Calculated properties

r2SCAN+rVV10 gives BaMg2PbSb (Pmm2, No. 25) (remark: doubtful: it includes the strain energy of another functional's geometry) a mixing energy relative to BaMg2Pb2 and BaMg2Sb2 in the P4/nmm structure of -13.91 meV per atom.

DFT (LDA) predicts that a 2D sheet of alpha-TiBr3 (1L) has a DOS near EF (about ±0.2 eV) of 0.766 states/eV per atom, a spin polarization P close to the Fermi level of 98.25 % and a maximum atom-resolved spin moment of 0.850 μ_B.

LDA+U predicts that TiTa2Nb2N5 (C2/m, No. 12) has a DOS near EF (about ±0.4 eV) of 0.355 states/eV per atom.

DFT-PBEsol gives a (100)-oriented surface of Al3PSb2 (Imm2, No. 44) (4.2 Å slab) a mean NN distance of 2.418 angstrom, a z_max − z_min of the slab's atomic positions of 2.910 angstrom and a minimum nearest-neighbour distance of 2.299 angstrom.

DFT-PBE predicts that a (010)-oriented surface of SnS (Pnma, No. 62) (8.0 Å slab) (remark: doubtful: it includes the strain energy of another functional's geometry) has a surface energy of 0.37 J m⁻².

DFT-r2SCAN predicts that Li2NbBiO6 (R-3, No. 148) (remark: doubtful: it includes the strain energy of another functional's geometry) has an E_f of -2.01 eV atom⁻¹.

DFT (LDA) gives ordered Sn0.75Si0.25C (P-43m, No. 215) a bulk modulus of 162 GPa.

DFT-HSE06 gives the (010) surface of MgCdZn2O4 (Amm2) (8.0 Å film) an electron affinity of 4.93 eV.

PET-OMat-S (machine-learned potential) gives a (11-20)-oriented surface of TaNb2N3 (P-6m2, No. 187) (7.3 Å slab) a surface energy of 2.72 J m⁻².

DFT-PBEsol predicts that HfSn2GeSi2N8 (Pm) (remark: doubtful: the cell and its end members may not have kept one structure) has a mixing energy relative to Sn3GeSi2N8 and Hf3GeSi2N8 in the Pm structure of 3.514 meV per atom.

PBE+D3(BJ) gives a 2D sheet of VSn2PtS8 (P2, No. 3) (1L) (remark: doubtful: the cell's symmetry or starting geometry may have kept it from a lower structure) a mean NN distance of 2.400 angstrom and a distance between the outermost atomic planes of 2.979 angstrom.

PET-OMAD-S (machine-learned potential) predicts that a (100)-oriented surface of Au2SnTe3 (Imm2, No. 44) (6.8 Å slab) has a surface energy of 0.21 J m⁻².

DFT-PBE gives TiCr2Mo3N6 (P-31m, No. 162) (remark: doubtful) a mixing energy relative to CrMoN2 and TiMoN2 in the P-3m1 structure of -21.06 meV per atom.

DFT-PBE predicts that Tl2ZnCl4 (P21, No. 4) has an average Cl nearest-neighbor distance of 2.292 angstrom.

DFT (LDA) gives neutral V_Cl in YOCl (P4/nmm, No. 129) (24-atom host supercell) a total magnetic moment per cell of 1 μ_B and a maximum atom-resolved spin moment of 0.068 μ_B.

PBE0@PBE gives a (10-10)-oriented surface of 6H-ZnS (11.1 Å slab) an electron affinity of 3.54 eV. In the lab, ZnS (cubic, F-43m) shows an electron affinity of 3.9 eV (298 K).